formula	system	method	remark	D_0 [eV]
loss of one Mo atom from Mo(NH2) to give NH2 in the gas phase	-	r2SCAN-D4//ωB97X-D3(BJ)	not checked against measurements; a structure keeps a stray imaginary mode	2.60
gas-phase dissociation GeCl3(OSiMe3) → GeCl2(OSiMe3) + Cl	-	r2SCAN-D4//ωB97X-D3(BJ)	not checked against measurements	3.81
unimolecular decomposition of TaCl4(OAc)(g) to TaCl3(OAc)(g) and Cl(g)	-	r2SCAN-D4//ωB97X-D3(BJ)	not checked against measurements	4.04
gas-phase dissociation WCpH2 → WCpH + H	-	B2GP-PLYP-D3(BJ)//ωB97X-D3(BJ)	not checked against measurements; a ground state's spin is unsure	2.85
unimolecular gas-phase decomposition of Ir(CO)(PH3) to Ir(CO) + PH3	-	PBE0-D3(BJ)//ωB97X-D3(BJ)	not checked against measurements	1.86
the gas-phase dissociation Si(tBu)F3 → SiF3 + tBu	-	B2GP-PLYP-D3(BJ)//ωB97X-D3(BJ)	not checked against measurements	3.86
the gas-phase dissociation SiF(OEt) → Si(OEt) + F	-	r2SCAN-D4//ωB97X-D3(BJ)	not checked against measurements	6.40
unimolecular gas-phase decomposition of HfCl2(OH) to HfCl2 + OH	-	PBE0-D3(BJ)//ωB97X-D3(BJ)	not checked against measurements	5.65
unimolecular decomposition of WHCl2(g) to WHCl(g) and Cl(g)	-	PBE0-D3(BJ)//ωB97X-D3(BJ)	not checked against measurements	4.48
unimolecular decomposition of CHFCl2(g) to CHFCl(g) and Cl(g)	-	B2GP-PLYP-D3(BJ)//ωB97X-D3(BJ)	not checked against measurements	3.31
gas-phase dissociation GaMe2(NH3) → GaMe2 + NH3	-	PBE0-D3(BJ)//ωB97X-D3(BJ)	not checked against measurements	0.56
unimolecular gas-phase decomposition of CH3CCl3 to CCl3 + CH3	parent molecule: 1,1,1-trichloroethane	CCSD(T)//ωB97X-D3(BJ)	not checked against measurements	3.68
gas-phase dissociation SbH2(NMe2) → SbH2 + NMe2	-	CCSD(T)//ωB97X-D3(BJ)	not checked against measurements	2.07
gas-phase dissociation Si(nBu)F3 → SiF3 + nBu	-	r2SCAN-D4//ωB97X-D3(BJ)	not checked against measurements	3.88
unimolecular gas-phase decomposition of Pd(PF3)3 to Pd(PF3)2 + PF3	-	r2SCAN-D4//ωB97X-D3(BJ)	not checked against measurements	1.14
unimolecular decomposition of AcOH(g) to CH2C(O)OH(g) and H(g)	parent molecule: acetic acid	B2GP-PLYP-D3(BJ)//ωB97X-D3(BJ)	not checked against measurements	4.11